First-principles data

r²SCAN+rVV10 run on clean MgO(100), C atom (in C2H3O2; bonded to 3 H and C) of reacted acetic acid (split into C2H3O2 (on Mg) and H (on O)), surface coverage 0.71 nm⁻² (remark: other products may be lower) finished: C–H bond length = 1.09 Å, interatomic distance between bonded C atoms = 1.51 Å, height relative to the topmost heavy atom of the surface before adsorption = 4.0 Å
r²SCAN+rVV10 run on amorphous SiO2 surface at a coverage of 4.1 Si-CH3 groups per nm², C atom (bonded to 2 H, C and Al; one of 3 alike) of intact adsorbed AlEt3, surface coverage 0.69 nm⁻² (remark: one small patch, and a learned potential made the glass; at best metastable, as a reacted form is lower) finished: C–H bond length = 1.10 Å, interatomic distance between bonded C atoms = 1.53 Å, C–Al bond length = 1.98 Å, height relative to the topmost heavy atom of the surface before adsorption = 0.4 Å
r²SCAN+rVV10 run on Ru(0001), with a quarter layer of O in hcp hollows (2×2), C atom (bonded to 2 H, C and S) of intact adsorbed HexSH, coverage 0.99 per nm² finished: C–H bond length = 1.09 Å, interatomic distance between bonded C atoms = 1.52 Å, C–S bond length = 1.83 Å, height relative to the topmost heavy atom of the surface before adsorption = 2.2 Å
r²SCAN+rVV10 run on Ir(111) (clean surface), C atom (in CH3; bonded to 3 H, and to Ir of the surface) of the adsorbed product of the step SiMe3* → SiMe2* + Me* (earlier: SiMe3(NMe2) dissociates at its bond to NMe2), surface coverage 0.98 nm⁻² (remark: the product may have lower forms) finished: C–H bond length = 1.09 Å, C–Ir bond length to the surface = 2.11 Å, height relative to the topmost heavy atom of the surface before adsorption = 2.2 Å
r²SCAN+rVV10 run on clean RuAl(110), C atom (bonded to H and 2 C, and to Ru of the surface; one of 3 alike) of intact adsorbed pyridine, surface coverage 1.00 nm⁻² finished: C–H bond length = 1.09 Å, minimum bond distance r_min(C–C) = 1.43 Å, longest C–C bond = 1.46 Å, C–Ru bond length to the surface = 2.18 Å, height relative to the topmost heavy atom of the surface before adsorption = 2.2 Å
r²SCAN+rVV10 run on amorphous Al2O3 with 7.2 OH per nm², C atom (bonded to 2 H, N and C; one of 2 alike) of intact adsorbed SiH3(NEt2), coverage 0.90 per nm² (remark: one small patch, and a learned potential made the glass; the surface is metastable, as it has a lower form) finished: C–H bond length = 1.09 Å, C–N bond length = 1.51 Å, interatomic distance between bonded C atoms = 1.52 Å, height relative to the topmost heavy atom of the surface before adsorption = 0.7 Å
r²SCAN+rVV10 run on bare monoclinic-phase HfO2 (-111) substrate, C atom (in C2H6N; bonded to 3 H and N; C-N 1.45 Å) of reacted SiMe2(NMe2)2 (split into C4H12NSi (on Hf and O) and C2H6N (on Hf)), surface coverage 0.76 nm⁻² (remark: other products may be lower) finished: C–H bond length = 1.10 Å, height relative to the topmost heavy atom of the surface before adsorption = 1.5 Å
r²SCAN+rVV10 run on Rh(111) (clean surface), C atom (bonded to H, 2 C and Co; one of 5 alike) of intact adsorbed CoCp(CO)2, surface coverage 1.01 nm⁻² (remark: at best metastable, as a reacted form is lower) finished: C–H bond length = 1.08 Å, interatomic distance between bonded C atoms = 1.42 Å, C–Co bond length = 2.16 Å, height relative to the topmost heavy atom of the surface before adsorption = 3.1 Å
r²SCAN+rVV10 run on clean NiSi(010) surface (indexed in Pnma with b as the shortest axis), C atom (bonded to 3 H and C) of intact adsorbed HNEtMe, surface coverage 0.89 nm⁻² (remark: the thin slab distorts; the surface is metastable, as it has a lower form) finished: C–H bond length = 1.09 Å, interatomic distance between bonded C atoms = 1.51 Å, height relative to the topmost heavy atom of the surface before adsorption = 3.7 Å
r²SCAN+rVV10 run on bare β-Si3N4(0001), C atom (bonded to 3 H and N; 1.9 Å above the adsorbate-free surface's top heavy atom) of intact adsorbed SiMe3(NMe2), coverage 0.67 per nm² (remark: the surface is metastable, as it has a lower form; at best metastable, as a reacted form is lower) finished: C–H bond length = 1.09 Å, C–N bond length = 1.51 Å
r²SCAN+rVV10 run on Cl/Si(100)-(2×1) (1 ML, one Cl per dimer atom), C atom (in C4H8O; bonded to 3 H and C) of reacted butanal (inserted into a surface Si-Si bond), surface coverage 0.85 nm⁻² (remark: other products may be lower) finished: C–H bond length = 1.09 Å, interatomic distance between bonded C atoms = 1.52 Å, height relative to the topmost heavy atom of the surface before adsorption = 3.2 Å
r²SCAN+rVV10 run on clean In2O3(111) (bixbyite, space group Ia-3), C atom (in C2H3O2; bonded to 3 H and C) of reacted acetic acid (split into C2H3O2 (on In) and H (on O)), surface coverage 0.56 nm⁻² (remark: other products may be lower) finished: C–H bond length = 1.09 Å, interatomic distance between bonded C atoms = 1.50 Å, height relative to the topmost heavy atom of the surface before adsorption = 2.7 Å
r²SCAN+rVV10 run on bare non-crystalline InGaZnO4, C atom (bonded to H, 2 C and Co; one of 5 alike) of intact adsorbed CoCp(CO)2, surface coverage 0.86 nm⁻² (remark: one small patch, and a learned potential made the glass; a bond of the surface opens) finished: C–H bond length = 1.08 Å, minimum bond distance r_min(C–C) = 1.42 Å, longest C–C bond = 1.43 Å, C–Co bond length = 2.07 Å, height relative to the topmost heavy atom of the surface before adsorption = 1.7 Å
r²SCAN+rVV10 run on hydroxylated monoclinic ZrO2(-111), with 4.5 bridging OH per nm², C atom (bonded to 3 H and Si; one of 2 alike) of intact adsorbed SiMe2(NMe2)2, coverage 0.75 per nm² (remark: a bond of the surface opens) finished: C–H bond length = 1.09 Å, C–Si bond length = 1.88 Å, height relative to the topmost heavy atom of the surface before adsorption = 3.7 Å
r²SCAN+rVV10 run on adsorbate-free (111) surface of CoSi2 with Si/Co/Si as its top three atomic layers, C atom (bonded to 3 H and N; one of 8 alike) of intact adsorbed Ti(NMe2)4, surface coverage 0.91 nm⁻² finished: C–H bond length = 1.09 Å, C–N bond length = 1.48 Å, height relative to the topmost heavy atom of the surface before adsorption = 2.5 Å
r²SCAN+rVV10 run on Ge(100)-(2×1) with every dimer capped by one OH and one H, the OH groups aligned on one side of the row, C atom (in C9H24HfN3; bonded to 3 H and C; one of 3 alike) of the adsorbed product of the step O-H* + Hf(NEtMe)4 → O-Hf(NEtMe)3* + HNEtMe, surface coverage 0.78 nm⁻² (remark: the product may have lower forms) finished: C–H bond length = 1.09 Å, interatomic distance between bonded C atoms = 1.52 Å, height relative to the topmost heavy atom of the surface before adsorption = 3.6 Å
r²SCAN+rVV10 run on gaseous bis(1-dimethylamino-2-propoxo)nickel (Ni(dmap)2), C atom (bonded to H, O and 2 C; one of 2 alike), isolated molecule finished: C–H bond length = 1.11 Å, C–O bond length = 1.39 Å, interatomic distance between bonded C atoms = 1.52 Å
r²SCAN+rVV10 run on bare Mo(110), C atom (bonded to H, 2 C and Hf; one of 10 alike) of intact adsorbed HfCp2Cl2, coverage 0.89 per nm² (remark: at best metastable, as a reacted form is lower) finished: C–H bond length = 1.08 Å, minimum bond distance r_min(C–C) = 1.41 Å, longest C–C bond = 1.42 Å, C–Hf bond length = 2.52 Å, height relative to the topmost heavy atom of the surface before adsorption = 4.1 Å
r²SCAN+rVV10 run on clean NiAl(110), C atom (bonded to 3 H and C) of intact adsorbed EtCOOH, surface coverage 1.08 nm⁻² finished: C–H bond length = 1.09 Å, interatomic distance between bonded C atoms = 1.52 Å, height relative to the topmost heavy atom of the surface before adsorption = 4.6 Å
r²SCAN+rVV10 run on gaseous isopropoxodimethylaluminium dimer ([AlMe2(OiPr)]2), C atom (bonded to H, O and 2 C; one of 2 alike), molecule in isolation finished: C–H bond length = 1.10 Å, C–O bond length = 1.44 Å, interatomic distance between bonded C atoms = 1.52 Å